{"compound": "m-HfO2", "system": "Hf-site Lu (Lu_Hf), charge 0, spin 1/2, about C1 symmetry, nucleus: O with 3 Hf at 2.04 to 2.20 Å, 2.69 Å from the atom with the most spin", "method": "DD-PBE0 on HSE06 geometries", "remark": "a lower, rearranged state exists", "¹⁷O isotropic hyperfine coupling constant [MHz]": -11.2, "anisotropic ¹⁷O hyperfine coupling constant b (A∥ = a + 2b) [MHz]": -11.5, "¹⁷O quadrupole coupling constant [MHz]": -1.75, "Voronoi spin population of the atom [electrons]": 0.066}
{"compound": "alpha-Al2O3", "space_group": "R-3c", "system": "C-Si pair (C_O–Si_Al), charge +1, spin 1, about C1 symmetry, nucleus: O with 4 Al at 1.85 to 2.03 Å, 2.58 Å from the atom with the most spin", "method": "PBEsol on HSE06 geometries", "¹⁷O isotropic hyperfine coupling constant [MHz]": -15.3, "anisotropic ¹⁷O hyperfine coupling constant b (A∥ = a + 2b) [MHz]": -6.14, "¹⁷O quadrupole coupling constant [MHz]": 2.45, "Voronoi spin population of the atom [electrons]": 0.077}
{"compound": "monoclinic ZrO2", "space_group": "P2_1/c", "system": "Al-La pair (Al_Zr–La_Zr), charge -1, spin 1/2, about C1 symmetry, nucleus: O with 1 O at 2.12 Å and 3 Zr at 2.13 to 2.17 Å, 2.12 Å from the atom with the most spin", "method": "PBEsol on HSE06 geometries", "remark": "this charge is never the stable one", "¹⁷O isotropic hyperfine coupling constant [MHz]": -50.9, "anisotropic ¹⁷O hyperfine coupling constant b (A∥ = a + 2b) [MHz]": -68.6, "¹⁷O quadrupole coupling constant [MHz]": -5.60, "Voronoi spin population of the atom [electrons]": 0.433}
{"compound": "alpha-quartz SiO2", "space_group": "P3221", "system": "As on Si's site next to Ga on Si's site, charge -1, spin 1/2, about C1 symmetry, nucleus: O with 1 Si at 1.62 Å and 1 As at 1.88 Å, 1.88 Å from the atom with the most spin", "method": "HSE06 hybrid DFT", "remark": "this charge is never the stable one", "¹⁷O isotropic hyperfine coupling constant [MHz]": -97.3, "anisotropic ¹⁷O hyperfine coupling constant b (A∥ = a + 2b) [MHz]": -43.8, "Voronoi spin population of the atom [electrons]": 0.250, "s-orbital spin population in the atom's PAW sphere [electrons]": 0.012, "p-orbital spin population in the atom's PAW sphere [electrons]": 0.212}
{"compound": "rutile GeO2", "space_group": "P42/mnm", "system": "Al on Ge's site next to a vacancy of O, charge 0, spin 1/2, about C2v symmetry, nucleus: O with 3 Ge at 1.88 to 1.91 Å, 3.28 Å from the atom with the most spin, mean of 4 alike", "method": "PBEsol on HSE06 geometries", "remark": "this charge is never the stable one", "¹⁷O isotropic hyperfine coupling constant [MHz]": -7.71, "anisotropic ¹⁷O hyperfine coupling constant b (A∥ = a + 2b) [MHz]": -1.45, "¹⁷O quadrupole coupling constant [MHz]": 7.69, "Voronoi spin population of the atom [electrons]": 0.009}
{"compound": "tetragonal HfSiO4", "space_group": "I4_1/amd", "system": "Y-vacancy pair (Y_Hf–V_O), charge 0, spin 1/2, about Cs symmetry, nucleus: O with 1 Si at 1.62 Å, 1 Hf at 2.11 Å and 1 Y at 2.33 Å, 3.5 Å from the atom with the most spin, mean of 2 alike", "method": "HSE06 hybrid DFT", "remark": "this charge is never the stable one", "¹⁷O isotropic hyperfine coupling constant [MHz]": -4.20, "anisotropic ¹⁷O hyperfine coupling constant b (A∥ = a + 2b) [MHz]": -1.85, "¹⁷O quadrupole coupling constant [MHz]": -3.28, "quadrupolar asymmetry parameter η_Q": 0.13, "Voronoi spin population of the atom [electrons]": 0.019, "s-orbital spin population in the atom's PAW sphere [electrons]": 0.001}
{"compound": "rutile SnO2", "space_group": "P4_2/mnm", "system": "Zn-Zn pair (Zn_Sn–Zn_Sn), charge -3, spin 1/2, about Cs symmetry, nucleus: O with 1 Sn at 2.10 Å and 2 Zn at 2.15 to 2.21 Å, with the most spin", "method": "PBEsol on HSE06 geometries", "remark": "a mean over unlike nuclei or directions; another electronic state than HSE06's", "¹⁷O isotropic hyperfine coupling constant [MHz]": -23.1, "anisotropic ¹⁷O hyperfine coupling constant b (A∥ = a + 2b) [MHz]": -32.2, "¹⁷O quadrupole coupling constant [MHz]": 0.61, "Voronoi spin population of the atom [electrons]": 0.619}
{"compound": "cubic Y2O3", "space_group": "Ia-3", "system": "Si on Y's site next to a vacancy of O, charge 0, spin 1/2, on the Y site with 6 O at a mean 2.28 Å, about C1 symmetry, nucleus: O with 1 Si at 1.69 Å and 3 Y at 2.42 to 2.47 Å, 1.69 Å from the atom with the most spin", "method": "r2SCAN on HSE06 geometries", "remark": "this charge is never the stable one; in a test radical the isotropic part was over 25% off the all-electron value", "¹⁷O isotropic hyperfine coupling constant [MHz]": -10.0, "anisotropic ¹⁷O hyperfine coupling constant b (A∥ = a + 2b) [MHz]": -7.17}
{"compound": "beta-Ga2O3", "space_group": "C2/m", "system": "Li on Ga's site next to interstitial Li, charge 0, spin 1/2, on the Ga site with 4 O at a mean 1.84 Å, about C1 symmetry, nucleus: O with 2 Ga at 1.88 to 2.00 Å and 1 Li at 1.90 Å, with the most spin", "method": "DD-PBE0 on HSE06 geometries", "remark": "a lower, rearranged state exists", "¹⁷O isotropic hyperfine coupling constant [MHz]": -68.0, "anisotropic ¹⁷O hyperfine coupling constant b (A∥ = a + 2b) [MHz]": -125, "¹⁷O quadrupole coupling constant [MHz]": -12.8, "Voronoi spin population of the atom [electrons]": 0.816}
{"compound": "HfZrO4", "space_group": "Pc", "system": "Ti-H pair (Ti_Hf–H_i), polar orthorhombic phase, Hf and Zr in alternate (001) planes, charge -2, spin 1/2, about C1 symmetry, nucleus: O with 1 Hf at 2.02 Å, 1 Ti at 2.12 Å and 1 Zr at 2.13 Å, 2.12 Å from the atom with the most spin", "method": "HSE06 hybrid DFT", "¹⁷O isotropic hyperfine coupling constant [MHz]": 2.23, "anisotropic ¹⁷O hyperfine coupling constant b (A∥ = a + 2b) [MHz]": -2.10, "¹⁷O quadrupole coupling constant [MHz]": 1.69, "quadrupolar asymmetry parameter η_Q": 0.61, "Voronoi spin population of the atom [electrons]": 0.015, "p-orbital spin population in the atom's PAW sphere [electrons]": 0.002}